Calculations on the aqueous reaction Si(OH)$_{3}$-OH + H$_{3}$O⁺ (acid hydrolysis of the Si-O bond) (no added explicit waters, c(etchant) = 1 mol dm⁻³, via an associative pathway) with PBE0-D3(BJ)/SMD//B3LYP-D4 (remark: this method missed its lab check; with so few waters the barrier may be far off) yield a Gibbs energy barrier at 25 °C (largest rise from the reactants or any minimum reached first) of 52.3 kJ/mol and a log10 of the Eyring rate per bond in s⁻¹ (25 °C, 1 mol/L of etchant) of 3.6.

Calculations on the aqueous oxidation of the Si-Si bond of SiH2(OH)-SiH2BH3⁻ (a cluster model of boron-doped silicon) by peracetic acid (3 further explicit waters, etchant at 1 mol/L, a second alternative to the lowest path found, one-step oxidation) with r2SCAN-D4/SMD//B3LYP-D4 (remark: this method missed its lab check) yield a Gibbs energy barrier at 25 °C (largest rise from the reactants or any minimum reached first) of 49.1 kJ/mol.

With r2SCAN-D4/SMD//B3LYP-D4, we obtain for aqueous Ge-H hydrolysis of the SiGe model cluster Ge(GeH$_{3}$)(SiH$_{3}$)$_{2}$-H by H2O (direct mechanism in pure water, no adduct, 3 extra explicit H2O) (remark: this method missed its lab check; ωB97M-V's barriers for Ge and SiGe are far above those from measured etch rates) a Gibbs energy barrier at 25 °C (largest rise from the reactants or any minimum reached first) of 177.2 kJ/mol and a log10 of the Eyring rate per bond in s⁻¹ (25 °C, in pure water) of -18.3.

With ωB97M-V/SMD//B3LYP-D4, we obtain for the aqueous cleavage of the Si-N bond of Si(CH3)2(NH2)-NHSiH3 (a cluster model of SiCN) by H3PO4 with H3O⁺ (3 further explicit waters, etchant at 1 mol/L, its parts already together, associative path) (remark: this method missed its lab check; the vibrations don't confirm a saddle; ωB97M-V's Si-N barriers are far below those from measured etch rates) a Gibbs energy barrier at 25 °C (largest rise from the reactants or any minimum reached first) of 21.1 kJ/mol and a log10 of the Eyring rate per bond in s⁻¹ (25 °C, 1 mol/L of preassociated etchant) of 9.1.

With ωB97M-V/SMD//B3LYP-D4, we obtain for the breaking of the Si-N bond by OH⁻(aq) in SiN_x modeled as the cluster SiF$_{3}$-NHSiF$_{3}$ (extra explicit waters: 3, etchant: 1 M, mechanism: associative) (remark: this method missed its lab check; ωB97M-V's Si-N barriers are far below those from measured etch rates) a Gibbs energy barrier at 25 °C (largest rise from the reactants or any minimum reached first) of 84.7 kJ/mol and a log10 of the Eyring rate per bond in s⁻¹ (25 °C, 1 mol/L of etchant) of -2.0.

With PBE0-D3(BJ)/SMD//B3LYP-D4, we obtain for the aqueous cleavage of the Si-N bond of Si(OPO(OH)2)(OH)2-NHSiH3 (a cluster model of nitride in phosphoric acid) by H3PO4 with H3O⁺ (1 M pre-complexed etchant, +3 explicit H2O, associative route, alternative to the lowest route found) (remark: this method missed its lab check; ωB97M-V's Si-N barriers are far below those from measured etch rates) a Gibbs energy barrier at 25 °C (largest rise from the reactants or any minimum reached first) of 31.0 kJ/mol.

With r2SCAN-D4/SMD//B3LYP-D4, we obtain for Si-H bond scission in Si(OSiH$_{3}$)$_{2}$(SiH$_{3}$)-H by OH⁻ with N(CH$_{3}$)$_{4}$⁺ in aqueous solution (model of silicon's native oxide) (3 extra explicit H2O, [preassociated etchant] = 1 M, associative mechanism) (remark: this method missed its lab check) a Gibbs energy barrier at 25 °C (largest rise from the reactants or any minimum reached first) of 30.5 kJ/mol and a log10 of the Eyring rate per bond in s⁻¹ (25 °C, 1 mol/L of preassociated etchant) of 7.5.

Calculations on the aqueous cleavage of the Si-C bond of SiF3-CH=CH2 (a cluster model of a low-k film, as made or after a plasma) by water (3 further explicit waters, in pure water, associative path) with DLPNO-CCSD(T)/CBS//B3LYP-D4 plus ωB97M-V/SMD solvation (remark: this method missed its lab check) yield a Gibbs energy barrier at 25 °C (largest rise from the reactants or any minimum reached first) of 134.1 kJ/mol and a log10 of the Eyring rate per bond in s⁻¹ (25 °C, in pure water) of -10.7.

With r2SCAN-D4/SMD//B3LYP-D4, we obtain for the aqueous cleavage of the Si-Si bond of Si(OH)3-SiH2SiH3 (a cluster model of silicon) by water (3 further explicit waters, in pure water, associative path) (remark: this method missed its lab check) a Gibbs energy barrier at 25 °C (largest rise from the reactants or any minimum reached first) of 80.0 kJ/mol and a log10 of the Eyring rate per bond in s⁻¹ (25 °C, in pure water) of -1.2.